Computed values

Formula & Symmetry & System & Method & Electronic DOS in a window of about ±0.2 eV centered on the Fermi energy [states/eV per atom] \\
\hline
Ba3CaMg & Cmcm & (001) surface, 9.3 Å film & DFT-HSE06 & 1.194 \\